{"formula": "MgIn₂Sn₂", "sg": "P4/mbm", "xc": "DFT (r2SCAN)", "interband ε2 (0.5 eV)": 146, "interband ε2 (0.75 eV)": 90, "interband ε2 (1 eV)": 65, "interband ε2 (1.25 eV)": 48, "interband ε2 (1.5 eV)": 47, "interband ε2 (2 eV)": 27}
{"formula": "NaRh6Si4", "sg": "P-6m2", "xc": "DFT (r2SCAN)", "interband ε2 (3 eV)": 12, "interband ε2 (5 eV)": 8.1}
{"formula": "Sr₂Au₄Ga₃Si", "sg": "P4̄m2", "xc": "DFT (r2SCAN)", "interband ε2 (0.5 eV)": 63, "interband ε2 (0.75 eV)": 47, "interband ε2 (1 eV)": 40, "interband ε2 (1.25 eV)": 31, "interband ε2 (1.5 eV)": 26, "interband ε2 (2 eV)": 17}
{"formula": "BaSr₅Au₆", "sg": "Cmmm", "xc": "DFT (r2SCAN)", "interband ε2 (0.5 eV)": 24, "interband ε2 (0.75 eV)": 8.4, "interband ε2 (1 eV)": 6.2, "interband ε2 (1.25 eV)": 5.6, "interband ε2 (1.5 eV)": 5.4, "interband ε2 (2 eV)": 5.1}
{"formula": "Ca₂Ni₂Ga₃", "sg": "C2/m", "xc": "DFT (r2SCAN)", "interband ε2 (3 eV)": 10, "interband ε2 (5 eV)": 6.7}
{"formula": "MgIn2Sn6", "sg": "C2/m", "xc": "DFT (r2SCAN)", "interband ε2 (0.5 eV)": 11, "interband ε2 (0.75 eV)": 15, "interband ε2 (1 eV)": 18, "interband ε2 (1.25 eV)": 21, "interband ε2 (1.5 eV)": 19, "interband ε2 (2 eV)": 17}
{"formula": "cesium tetrachlorochromate(II) (Cs₂CrCl₄)", "sg": "I4/mmm", "xc": "r2SCAN+U+rVV10", "interband ε2 (3 eV)": 0.04, "interband ε2 (5 eV)": 0.48}
{"formula": "Zr₃SnB", "sg": "Cmcm", "xc": "DFT (r2SCAN)", "interband ε2 (3 eV)": 14, "interband ε2 (5 eV)": 9.7}